Calculated properties

1. regular aluminum–oxygen bond near the interface of amorphous Al₂O₃ on SnO(001), 0.4 Å into the amorphous Al2O3 from interface 1, total charge 0, reaction: Al-O + H2O → Al-OH + H-O: r2SCAN+rVV10 (remark: one path at one site in one model; may include a change elsewhere in the stack; not checked against measurements) initial-state energy, EIS, with the lone neutral site and H₂O in the gas phase as the energy zero 0.76 eV, ΔETS vs. neutral site + H₂O(g) 1.04 eV, EFS − E(site⁰) − E(H₂O, gas) -0.13 eV